Compound	Functional	Remark	Stretched Hf-N bond length in the TS geometry (bond breaking) [angstrom]	net Bader charge of the adsorbate at the transition state [e]	Change in forward activation energy on including zero-point energy [eV]
reaction Hf(MeCp)N* → Hf(MeCp)* + N* on Hf/N-terminated HfN(100)	rev-vdW-DF2	the saddle has no imaginary mode on a rigid slab	3.13	-0.92	0.00